Relaxed structures from a DFT study of Fe on Ga's site next to interstitial Be in GaN (P63mc)

They can include metastable forms, forms that only their symmetry keeps from distorting, and reference structures, such as a clean host or a free molecule. Many lattices were held, and may come from another functional. Learned potentials proposed many of the starting structures, and made any amorphous part.

A supercell with the defect (1 Be, 1 Fe, 35 Ga and 36 N atoms, net moment 3 μB), relaxed in r2SCAN:
73
Lattice="-7.9599 2.7574 5.1846 7.9599 -2.7574 5.1846 4.7759 8.2721 5.1846" pbc="T T T"
N 0.013 1.842 1.994
Ga -1.588 0.92 2.554
Ga 1.592 0.928 2.625
N -1.585 0.923 4.494
N 4.781 0.93 4.544
N -3.175 3.711 4.514
N 3.185 3.68 4.547
N 6.47 -1.783 4.587
N 1.579 0.927 4.58
N 0.001 3.657 4.588
Ga 4.81 -0.918 5.148
Ga -3.215 1.876 5.088
Ga 3.196 7.377 5.148
Ga 3.183 1.841 5.188
Ga 6.378 1.841 5.191
Ga -1.584 4.596 5.192
Ga 1.596 4.581 5.205
Ga 4.776 4.594 5.181
Ga -0.034 1.815 5.254
N 4.776 -0.918 7.111
N 3.189 1.844 7.136
N 6.374 1.831 7.141
N -3.398 1.984 7.053
N -1.583 4.587 7.143
N 1.597 4.589 7.146
N 4.765 4.589 7.13
N 7.935 4.591 7.128
N -0.009 7.347 7.122
N 3.166 7.353 7.109
N 6.311 7.37 7.135
N -0.003 1.827 7.236
N -4.795 4.627 7.151
Ga 1.582 6.433 7.746
Ga 4.748 6.429 7.75
Ga 0 9.186 7.741
Ga 1.621 0.918 7.797
Ga 4.779 0.923 7.751
Ga 7.945 0.901 7.819
Ga 9.509 3.596 7.823
Ga -3.199 3.725 7.781
Ga 0.013 3.688 7.798
Ga 3.183 3.676 7.788
Ga 6.347 3.666 7.773
Ga -4.78 6.449 7.781
Ga -1.583 6.42 7.779
Ga 7.856 6.453 7.818
Be -1.11 1.185 8.228
N 1.624 0.926 9.749
N 0.014 3.692 9.748
N 3.186 3.686 9.74
N 6.373 3.673 9.723
N -1.591 6.433 9.73
N 1.579 6.427 9.69
N 4.803 6.418 9.697
N -3.178 9.191 9.724
N -0.02 9.189 9.685
N 9.553 3.667 9.754
N 7.96 6.444 9.751
Ga 3.2 7.31 10.276
Ga 3.202 1.849 10.386
Ga 0.076 1.879 10.446
Ga 1.597 4.612 10.38
Ga 4.785 4.591 10.372
Ga 7.957 4.595 10.363
Ga 0.001 7.359 10.351
Ga 6.364 7.361 10.382
Ga -1.588 10.114 10.368
N 3.205 7.106 12.242
Fe 2.221 8.641 12.223
N 1.559 4.558 12.334
N 4.796 4.562 12.321
N 6.365 7.357 12.324
Ga 4.809 6.394 12.962

A supercell with the defect (1 Be, 1 Fe, 35 Ga and 36 N atoms, net moment 3 μB), relaxed in HSE06:
73
Lattice="-7.9599 2.7574 5.1846 7.9599 -2.7574 5.1846 4.7759 8.2721 5.1846" pbc="T T T"
N 0.011 1.841 1.998
Ga -1.59 0.917 2.558
Ga 1.592 0.929 2.624
N -1.591 0.919 4.5
N 4.78 0.93 4.544
N -3.176 3.712 4.513
N 3.184 3.68 4.548
N 6.472 -1.781 4.599
N 1.579 0.927 4.581
N -0.001 3.657 4.589
Ga 4.807 -0.916 5.149
Ga -3.224 1.88 5.086
Ga 3.195 7.375 5.148
Ga 3.182 1.842 5.187
Ga 6.376 1.842 5.189
Ga -1.585 4.596 5.192
Ga 1.595 4.581 5.203
Ga 4.776 4.595 5.178
Ga -0.036 1.813 5.252
N -3.41 1.984 7.048
N 4.775 -0.918 7.114
N 3.192 1.844 7.136
N 6.375 1.831 7.14
N -1.583 4.587 7.144
N 1.598 4.59 7.145
N 4.768 4.588 7.129
N 7.94 4.592 7.132
N -0.009 7.347 7.12
N 3.165 7.351 7.111
N 6.305 7.371 7.134
N 0.007 1.833 7.237
N -4.795 4.626 7.152
Ga 1.58 6.432 7.745
Ga 4.748 6.427 7.748
Ga -0.002 9.185 7.741
Ga 1.626 0.918 7.797
Ga 4.781 0.924 7.75
Ga 7.944 0.899 7.819
Ga 9.512 3.586 7.817
Ga -3.199 3.718 7.778
Ga 0.014 3.692 7.799
Ga 3.184 3.676 7.786
Ga 6.351 3.666 7.772
Ga -4.779 6.446 7.78
Ga -1.584 6.421 7.778
Ga 7.851 6.458 7.812
Be -1.09 1.196 8.244
N 0.013 3.692 9.75
N 3.186 3.687 9.739
N 6.373 3.672 9.723
N 9.553 3.667 9.749
N -1.591 6.434 9.73
N 1.577 6.425 9.69
N 4.804 6.417 9.696
N 7.961 6.444 9.746
N -3.18 9.192 9.722
N -0.023 9.188 9.686
N 1.623 0.927 9.751
Ga 3.2 7.301 10.273
Ga 3.202 1.851 10.386
Ga 1.596 4.609 10.379
Ga 4.785 4.59 10.371
Ga 7.957 4.595 10.359
Ga 0.001 7.358 10.352
Ga 6.364 7.36 10.381
Ga -1.592 10.115 10.366
Ga 0.078 1.881 10.452
N 3.198 7.098 12.238
Fe 2.248 8.658 12.236
N 1.559 4.55 12.334
N 4.796 4.562 12.321
N 6.365 7.357 12.324
Ga 4.803 6.398 12.957

A supercell with the defect (1 Be, 1 Fe, 35 Ga and 36 N atoms, net moment 3 μB), relaxed in PBEsol:
73
Lattice="-7.9599 2.7574 5.1846 7.9599 -2.7574 5.1846 4.7759 8.2721 5.1846" pbc="T T T"
N 0.015 1.845 1.975
Ga -1.582 0.923 2.546
Ga 1.591 0.936 2.621
N -1.569 0.932 4.479
N 4.785 0.933 4.546
N -3.171 3.703 4.521
N 3.19 3.68 4.55
N 6.457 -1.792 4.569
N 1.584 0.932 4.576
N 0.004 3.661 4.583
Ga 4.812 -0.918 5.146
Ga -3.202 1.861 5.091
Ga 3.196 7.378 5.148
Ga 3.186 1.841 5.191
Ga 6.382 1.844 5.192
Ga -1.582 4.597 5.193
Ga 1.599 4.575 5.212
Ga 4.781 4.596 5.185
Ga -0.03 1.818 5.252
N 4.78 -0.914 7.109
N 3.187 1.843 7.139
N 6.378 1.839 7.143
N -3.374 1.974 7.074
N -1.579 4.592 7.143
N 4.775 4.592 7.136
N 7.965 4.608 7.135
N -0.006 7.35 7.126
N 3.166 7.352 7.109
N 6.31 7.375 7.136
N -0.025 1.815 7.227
N -4.788 4.623 7.151
N 1.597 4.581 7.15
Ga 1.583 6.429 7.745
Ga 0.004 9.192 7.74
Ga 1.608 0.923 7.797
Ga 4.781 0.925 7.755
Ga 7.947 0.898 7.815
Ga 9.524 3.576 7.845
Ga -3.19 3.726 7.784
Ga 0.007 3.674 7.798
Ga 3.188 3.674 7.791
Ga 6.36 3.673 7.779
Ga -4.773 6.444 7.783
Ga -1.579 6.425 7.784
Ga 4.746 6.433 7.756
Ga 7.846 6.474 7.84
Be -1.192 1.131 8.165
N 1.623 0.927 9.747
N 0.015 3.693 9.746
N 3.191 3.684 9.742
N 6.375 3.677 9.727
N -1.583 6.439 9.736
N 1.584 6.424 9.689
N 4.796 6.426 9.706
N -3.176 9.192 9.729
N -0.018 9.195 9.683
N 9.554 3.662 9.767
N 7.955 6.448 9.763
Ga 3.192 7.329 10.28
Ga 3.203 1.845 10.385
Ga 0.062 1.872 10.42
Ga 1.599 4.608 10.376
Ga 4.784 4.596 10.375
Ga 7.958 4.596 10.369
Ga 0.015 7.366 10.351
Ga 6.358 7.368 10.388
Ga -1.586 10.117 10.367
Fe 2.11 8.58 12.179
N 1.566 4.555 12.332
N 4.797 4.569 12.325
N 3.21 7.139 12.267
N 6.367 7.361 12.327
Ga 4.813 6.401 12.968

A supercell with the defect (1 Be, 1 Fe, 35 Ga and 36 N atoms, net moment 3 μB), relaxed in RPBE:
73
Lattice="-7.9599 2.7574 5.1846 7.9599 -2.7574 5.1846 4.7759 8.2721 5.1846" pbc="T T T"
N 0.013 1.843 1.977
Ga -1.584 0.92 2.543
Ga 1.591 0.937 2.623
N -1.573 0.93 4.478
N 4.785 0.935 4.549
N -3.171 3.708 4.517
N 3.19 3.681 4.55
N 6.459 -1.792 4.561
N 1.581 0.933 4.578
N 0.004 3.657 4.587
Ga 4.814 -0.918 5.14
Ga -3.203 1.868 5.088
Ga 3.196 7.378 5.142
Ga 3.185 1.842 5.191
Ga 6.382 1.845 5.193
Ga -1.581 4.598 5.193
Ga 1.598 4.574 5.212
Ga 4.781 4.595 5.185
Ga -0.035 1.815 5.255
N 4.781 -0.914 7.104
N 3.184 1.843 7.139
N 6.378 1.838 7.144
N -3.38 1.986 7.073
N -1.578 4.592 7.143
N 4.773 4.59 7.135
N 7.959 4.606 7.138
N -0.006 7.35 7.125
N 3.164 7.35 7.104
N 6.307 7.377 7.135
N -0.035 1.808 7.23
N -4.79 4.626 7.152
N 1.595 4.578 7.151
Ga 1.582 6.427 7.744
Ga 0.006 9.192 7.739
Ga 1.606 0.923 7.797
Ga 4.779 0.925 7.752
Ga 7.944 0.896 7.818
Ga 9.522 3.575 7.842
Ga -3.189 3.732 7.787
Ga 0.005 3.671 7.798
Ga 3.187 3.674 7.792
Ga 6.357 3.672 7.779
Ga -4.773 6.448 7.783
Ga -1.576 6.424 7.786
Ga 4.744 6.432 7.753
Ga 7.844 6.474 7.838
Be -1.183 1.134 8.173
N 1.624 0.928 9.747
N 0.014 3.692 9.745
N 3.191 3.686 9.743
N 6.376 3.677 9.727
N -1.581 6.439 9.737
N 1.584 6.424 9.689
N 4.801 6.423 9.702
N -3.174 9.191 9.73
N -0.018 9.195 9.683
N 9.554 3.661 9.766
N 7.957 6.448 9.762
Ga 3.197 7.325 10.279
Ga 3.204 1.847 10.387
Ga 0.065 1.872 10.422
Ga 1.599 4.609 10.377
Ga 4.786 4.595 10.376
Ga 7.959 4.597 10.367
Ga 0.016 7.367 10.354
Ga 6.359 7.368 10.388
Ga -1.585 10.118 10.368
Fe 2.129 8.592 12.185
N 1.563 4.552 12.332
N 4.8 4.566 12.326
N 3.216 7.129 12.266
N 6.369 7.362 12.327
Ga 4.82 6.399 12.97
